DFT (r2SCAN) run on H-decorated interface (8.1 H/nm²) between two L1_2-phase Al3Sc(111) crystals, listed from the bottom up, close-packed rows parallel, the two leads aligned (remark: an idealized interface; a lower structure may exist) finished: areal Bader charge density of the H = -7.9 e/nm²